DFT results

When tricarbonyl(2,3-dimethylbutadiene)ruthenium adsorbed on methylated amorphous SiO2 (a model of SiOCH), with 2.8 Si-CH3 and 1.4 OH per nm² (1.45 nm² cell) is calculated with HSE06-D3(BJ)//r2SCAN+rVV10 (remark: not checked against measurements; one patch of a glass that a learned potential made; the slab may have a lower form), the molecular adsorption energy (negative if bound) is -0.77 eV.
We ran rev-vdW-DF2//r2SCAN+rVV10 on bis(ethylcyclopentadienyl)ruthenium adsorbed on a full inhibitor layer of methanethiol (bound by MeSH → CH3S* + ½ H2; 6.1 per nm²), less one molecule per cell, on clean copper (111) surface (A = 1.48 nm² per cell) (remark: not checked against measurements; the inhibitors move aside, over an unknown barrier) and found that its molecular adsorption energy (negative if bound) is -0.73 eV.
We ran optB88-vdW//r2SCAN+rVV10 on bis(ethylbenzene)molybdenum adsorbed on a full inhibitor layer of acetic acid (bound by AcOH + OH* → C2H3O2* + H2O; 5.4 per nm²) on amorphous Al2O3 with 7.2 OH per nm² (1.11 nm² cell) (remark: not checked against measurements; one patch of a glass that a learned potential made; the reference layer relaxed to a lower form; the slab has a lower form) and found that its molecular adsorption energy (negative if bound) is -1.01 eV.
We ran r2SCAN+rVV10 on HfCl4 adsorbed on a full inhibitor layer of acetic acid (bound by AcOH + NH2* → C2H3O2* + NH3; 4.3 per nm²), less one molecule per cell, on amorphous Si3N4 with 4.3 NH2 and 4.3 NH per nm² (1.16 nm² cell) (remark: not checked against measurements; one patch of a glass that a learned potential made; the slab has a lower form) and found that its molecular adsorption energy (negative if bound) is -2.12 eV.
We ran rev-vdW-DF2//r2SCAN+rVV10 on trichloro(cyclopentadienyl)hafnium adsorbed on a full inhibitor layer of bis(dimethylamino)dimethylsilane (bound by SiMe2(NMe2)2 → SiC6H17N2* + ½ H2; 1.9 per nm²), less one molecule per cell, on clean ruthenium (0001) surface (A = 1.57 nm² per cell) (remark: not checked against measurements) and found that its molecular adsorption energy (negative if bound) is -1.99 eV.
We ran rev-vdW-DF2//r2SCAN+rVV10 on H2O adsorbed on a full inhibitor layer of methanesulfonic acid (bound by MeSO3H → CH3SO3* + ½ H2; 6.1 per nm²) on clean tungsten (110) surface (A = 1.48 nm² per cell) (remark: r2SCAN+rVV10 missed its lab check on layers' densities and losses; includes a rearrangement of the surface) and found that its molecular adsorption energy (negative if bound) is -1.39 eV.
We ran rev-vdW-DF2//r2SCAN+rVV10 on Mo(CO)6 adsorbed on Si(100)-(2×1), with one H on each dimer atom (1.18 nm² cell) (remark: not checked against measurements) and found that its molecular adsorption energy (negative if bound) is -0.36 eV.
When bis(cyclopentadienyl)dimethylhafnium adsorbed on a full inhibitor layer of acetic acid (bound by AcOH + OH* → C2H3O2* + H2O; 6.7 per nm²) on amorphous HfO2 with 6.7×10¹⁴ OH/cm² (A = 1.19 nm² per cell) is calculated with rev-vdW-DF2//r2SCAN+rVV10 (remark: not checked against measurements; one patch of a glass that a learned potential made), the molecular adsorption energy (negative if bound) is -0.71 eV.